K₂Ba₂S₃ (space group I2₁3, #199) by r²SCAN => volume per atom 30.4 Å³/atom
Ni2H (space group P4/nmm), double counting: fixed, kelvin: 600 by PBEsol+DMFT at 600 K with a fixed double counting, paramagnetic => DMFT gap in the paramagnetic phase 0.0 eV, DMFT mass enhancement 1/Z 2.0, linear specific-heat coefficient γ (DMFT, per f.u.) 16.8 mJ/(mol K²), largest long-lived local moment along one axis in paramagnetic DMFT 0.3 Bohr magnetons, largest instantaneous local magnetic moment along one axis from DMFT 1.04 Bohr magnetons
Li₃LaAs₂ (space group P-3m1, #164) by PBE => volume per atom 19.3 Å³/atom
Ba₃PBr₃ (space group Pmmm, #47) by r²SCAN => volume per atom 41.0 Å³/atom
Ba₂LuUO₆ (space group Fm-3m, #225) by PBE => maximum atomic magnetic moment μ_max 0.84 Bohr magnetons, Js 0.07 T, lowest energy among non-FM spin configurations, referenced to FM 0.0 meV per magnetic atom
SrCa₃Cu (space group Cmcm, #63) by r²SCAN => formation energy per atom 0.00 eV atom⁻¹
RbCr₂Cl₅ (space group Cmmm, #65) by r²SCAN+U+rVV10 => ρ 2.99 g/cm3, energy relative to competing phases 24 meV per atom
ScMg₃ (space group Pm-3m, #221) by LDA => formation energy per atom -0.03 eV atom⁻¹
Th5O8Se2 (space group I4/mmm) by HSE06 => theoretical energy gap 2.12 eV
RbGaH2 (space group Cmcm) by r²SCAN => ρ 3.27 g/cm3, energy relative to competing phases 7 meV per atom, atomization energy per atom 2.36 eV atom⁻¹
L12 Fe3Ga (space group Pm-3m) by PBE => maximum atomic magnetic moment μ_max 2.39 Bohr magnetons, Js 1.66 T, absolute spin polarisation at the Fermi level 40 %, lowest energy among non-FM spin configurations, referenced to FM 139 meV per magnetic atom; vs experiment: Fe3Ga (Fm-3m): ordered moment 2.18 μB (for Fe, 298 K, site D)
Ag2Sn2Se3 (space group Cm) by PBE => total magnetic moment per atom 0.00 μ_B/atom
RbTaO₃ (rubidium tantalate) (space group P4mm, #99) by r²SCAN => formation energy per atom -2.83 eV atom⁻¹
chalcopyrite LiInSe2 (space group I-42d) by HSE06 => theoretical energy gap 2.57 eV; vs experiment: LiInSe2 (Pna21): band gap 2.86 eV
Ni₂Al₂Si (space group P-3m1, #164) by r²SCAN => formation energy per atom -0.59 eV atom⁻¹
Sr(N₃)₂ (strontium azide) (space group C2/c, #15) by r²SCAN => formation energy per atom -0.19 eV atom⁻¹; vs experiment: Sr(N3)2 (Fddd): formation enthalpy 8.8 kJ/mol (298 K)